First-principles data

MoWReO9 (P3m1) / optB88-vdW / density of states within about 0.4 eV of the Fermi level: 0.141 states/eV per atom
SnNiCu2Se4 (I-4) / DFT (PBE) / density of states within about 0.4 eV of the Fermi level: 0.599 states/eV per atom